Simulation summary

Within PET-OMAD-S (machine-learned potential), CdSnPBi (R3m) is found to have an arithmetic mean of the Voigt and Reuss shear moduli of 12.34 GPa, a modulus of elasticity (Hill average) of 33.55 GPa, an elastic constant C11 of 77.29 GPa, an elastic constant C12 of 37.16 GPa, an elastic constant C13 of 19.18 GPa and an elastic constant C33 of 59.78 GPa.
Within HSE06, a two-dimensional (2D) nanosheet of IrRuCl6 (uniaxial strain εxx = +2%, x ∥ shortest lattice vector) is found to have a total magnetic moment per atom of 0.12 μB/atom.
Within PBEsol, TiSn3S8 (R-3m) (+3% [11-20] uniaxial strain) is found to have an a-axis lattice constant of 7.318 Å, a unit-cell parameter c of 17.13 Å, a crystallographic density Dx of 4.063 g/cm^3, an average distance from each atom to its closest neighbor of 2.491 Å, a shortest bond length from Ti to its first coordination sphere of 2.433 Å and a first-shell Ti bond distance (max.) of 2.456 Å.
Sn2SeCTe5 (P3m1) was studied in rev-vdW-DF2, where its computed bandgap equals 0.00 eV.